Computed values

Within DFT-r2SCAN, HfRhAl (Pnma, no. 62) is found to have a states at the Fermi level per eV per atom of its element (Hf 5d) of 0.67, a states at the Fermi level per eV per atom of its element (Rh 4d) of 0.27 and a states at the Fermi level per eV per atom of its element (Al 3p) of 0.30. Within DFT-r2SCAN, Sr2MgReN4 (P21/m, no. 11) is found to have a states at the Fermi level per eV per atom of its element (Sr 4d) of 0.081, a states at the Fermi level per eV per atom of its element (Re 5d) of 0.48 and a states at the Fermi level per eV per atom of its element (N 2p) of 0.090. La2Au4Sn3Ge (P-4m2, no. 115) was studied in DFT-r2SCAN, where its states at the Fermi level per eV per atom of its element (La 5d) equals 0.59, its states at the Fermi level per eV per atom of its element (La 4f) equals 0.12, its states at the Fermi level per eV per atom of its element (Au 5d) equals 0.094, its states at the Fermi level per eV per atom of its element (Sn 5s) equals 0.039, its states at the Fermi level per eV per atom of its element (Sn 5p) equals 0.34 and its states at the Fermi level per eV per atom of its element (Ge 4s) equals 0.064. Tl5Mg3Br12 (P-62m, no. 189) was studied in r2SCAN+rVV10, where its states at the Fermi level per eV per atom of its element (Tl 6s) equals 0.42, its states at the Fermi level per eV per atom of its element (Tl 6p) equals 0.020 and its states at the Fermi level per eV per atom of its element (Br 4p) equals 0.33. Y2AsSe (P4/mmm) was studied in DFT-r2SCAN, where its states at the Fermi level per eV per atom of its element (Y 4d) equals 0.50, its states at the Fermi level per eV per atom of its element (As 4s) equals 0.003, its states at the Fermi level per eV per atom of its element (As 4p) equals 0.084 and its states at the Fermi level per eV per atom of its element (Se 4p) equals 0.061. Within DFT-r2SCAN, ZrCoIrIn (F-43m, no. 216) is found to have a states at the Fermi level per eV per atom of its element (Zr 4d) of 0.36, a states at the Fermi level per eV per atom of its element (Co 3d) of 0.25, a states at the Fermi level per eV per atom of its element (Ir 5d) of 0.27, a states at the Fermi level per eV per atom of its element (In 5s) of 0.022 and a states at the Fermi level per eV per atom of its element (In 5p) of 0.21. Y3Mg3PtZn2 (P-62m) was studied in DFT-r2SCAN, where its states at the Fermi level per eV per atom of its element (Y 4d) equals 1.97, its states at the Fermi level per eV per atom of its element (Pt 5d) equals 0.25 and its states at the Fermi level per eV per atom of its element (Zn 3d) equals 0.018. La2PdCu3Ge4 (P-4m2) was studied in DFT-r2SCAN, where its states at the Fermi level per eV per atom of its element (La 5d) equals 0.50, its states at the Fermi level per eV per atom of its element (La 4f) equals 0.080, its states at the Fermi level per eV per atom of its element (Pd 4d) equals 0.31, its states at the Fermi level per eV per atom of its element (Cu 3d) equals 0.12, its states at the Fermi level per eV per atom of its element (Ge 4s) equals 0.041 and its states at the Fermi level per eV per atom of its element (Ge 4p) equals 0.36. Y2NiGe3 (Pmm2, no. 25) was studied in DFT-r2SCAN, where its states at the Fermi level per eV per atom of its element (Y 4d) equals 0.64, its states at the Fermi level per eV per atom of its element (Ni 3d) equals 0.40, its states at the Fermi level per eV per atom of its element (Ge 4s) equals 0.033 and its states at the Fermi level per eV per atom of its element (Ge 4p) equals 0.16. Within DFT-r2SCAN, SrAu2ZnAl (I-4m2) is found to have a states at the Fermi level per eV per atom of its element (Sr 4d) of 0.63, a states at the Fermi level per eV per atom of its element (Au 5d) of 0.085, a states at the Fermi level per eV per atom of its element (Zn 3d) of 0.007 and a states at the Fermi level per eV per atom of its element (Al 3p) of 0.75. TmAgPb (P-62m, no. 189) was studied in DFT-r2SCAN, where its states at the Fermi level per eV per atom of its element (Tm 5d) equals 0.26, its states at the Fermi level per eV per atom of its element (Ag 4d) equals 0.013, its states at the Fermi level per eV per atom of its element (Pb 6s) equals 0.002 and its states at the Fermi level per eV per atom of its element (Pb 6p) equals 0.076. Within DFT-r2SCAN, Sc3Pt3CuGe2 (P-62m, no. 189) is found to have a states at the Fermi level per eV per atom of its element (Sc 3d) of 0.53, a states at the Fermi level per eV per atom of its element (Pt 5d) of 0.33, a states at the Fermi level per eV per atom of its element (Cu 3d) of 0.15, a states at the Fermi level per eV per atom of its element (Ge 4s) of 0.031 and a states at the Fermi level per eV per atom of its element (Ge 4p) of 0.19.